{"compound": "Ba2TeSe", "space_group": "Pmmn", "method": "HSE06+SOC", "Seebeck coefficient at zero doping and 900 K with 1/τ(E) ∝ DOS(E) [μV/K]": -620}
{"compound": "WNiP2", "space_group": "P63/mmc", "method": "HSE06+SOC", "Seebeck coefficient at zero doping and 300 K with 1/τ(E) ∝ DOS(E) [μV/K]": 4, "Seebeck coefficient at zero doping and 600 K with 1/τ(E) ∝ DOS(E) [μV/K]": 7, "Seebeck coefficient at zero doping and 900 K with 1/τ(E) ∝ DOS(E) [μV/K]": 10}